| Compound | Space group | Theory | Result |
|---|---|---|---|
| Ge2Na4S6Sn(010) surface | C2 | r2SCAN | surface energy 0.22 J/m2 |
| PSb3Sn2Zn2 | C2 | r2SCAN | density 5.46 g/cm³; energy above competing phases 22 meV/atom; cohesive energy 2.67 eV/atom |
| Co3Li2NbO8 | P63mc | r2SCAN+U | density 5.23 g/cm³; energy above competing phases 36 meV/atom |
| RhIr2Te6 | C2/m | r2SCAN | width of the hyperbolic range of photon energy 0.05 eV; chroma C* 3; lightness L* 76; redness a* 0.00; yellowness b* -3; least plasma energy over polarisations 1.32 eV |
| KVO2(SO4)·H2O | P21/c | Boltzmann equation in r2SCAN | mean width of the phonons, as a share of their frequency, in r2SCAN at 300 K 8.4 % |
| double perovskite Ca2InO6Ta | - | HSE06 | energy of formation -2.78 eV/atom |
| AsGaOSr | P63mc | r2SCAN | lattice thermal conductivity along a at 300 K by the Boltzmann equation in r2SCAN 10.67 W/(m K); lattice thermal conductivity along b at 300 K by the Boltzmann equation in r2SCAN 10.67 W/(m K); lattice thermal conductivity along c at 300 K by the Boltzmann equation in r2SCAN 4.92 W/(m K); free path beyond which half of the heat is carried at 300 K by the Boltzmann equation in r2SCAN 30.3 nm; mean lattice thermal conductivity with one isotope of each element at 300 K by the Boltzmann equation in r2SCAN 8.83 W/(m K); share of the heat-carrying phonons' scattering that is by four-phonon collisions at 300 K by the Boltzmann equation in r2SCAN 8.9 % |
| Ag2CaO4 | I41/a | r2SCAN | shear modulus 49 GPa; Young's modulus 129 GPa |